Compound & Case & Functional & Remark & Result \\
\hline
fluorinated monoclinic HfO$_2$($\bar{1}$11) surface (18.3 F/nm²) & surface Hf atom (bonded to 3 O and 4 F, and to I of the adsorbate; 1.9 Å below the adsorbate-free surface's top heavy atom) beside reacted HfI4 (split into HfI3 (on F) and I (on Hf)), surface coverage 0.76 nm⁻² & HSE06 ΔSCF on r2SCAN+rVV10 geometries & its lab check passed, but had no case like this; the surface is metastable, as it has a lower form; other products may be lower; less sure, as electrons probably drifted into a level that the hole pulls down; less sure for a transition metal in a compound & core-level Hf 4f7/2 binding-energy shift (relative to the substrate's own line) 0.49 eV \\
am-SiO$_2$ with a surface OH concentration of 4.1 per nm² & Hf atom (in a molecule with no bond to the surface; bonded to 2 Cl and 10 C) of intact adsorbed HfCp2Cl2, surface coverage 0.69 nm⁻² & r2SCAN ΔSCF on r2SCAN+rVV10 geometries & not checked against measurements; one small patch, and a learned potential made the glass; the surface is metastable, as it has a lower form; less sure for a transition metal in a compound & core-level Hf 4f7/2 binding-energy shift (relative to Hf bonded to 2 Cl and 10 C in gaseous HfCp2Cl2) -0.25 eV; initial-state part of the Hf 4f7/2 shift (relative to Hf bonded to 2 Cl and 10 C in gaseous HfCp2Cl2) 0.35 eV; final-state (screening) part of the Hf 4f7/2 shift (relative to Hf bonded to 2 Cl and 10 C in gaseous HfCp2Cl2) -0.60 eV \\
(0001) surface of β-Si$_3$N$_4$ with NH$_2$ and NH coverages of 6.0 and 6.0 nm⁻² & Hf atom (in HfI3; bonded to 3 I, and to 4 N of the surface) of the adsorbed product of the step N-H* + HfI4 → N-HfI3* + HI, surface coverage 0.67 nm⁻² & HSE06 ΔSCF on r2SCAN+rVV10 geometries & not checked against measurements; the product may have lower forms; less sure for a transition metal in a compound & core-level Hf 4f7/2 binding-energy shift (relative to Hf bonded to 4 I in gaseous HfI4) -3.15 eV \\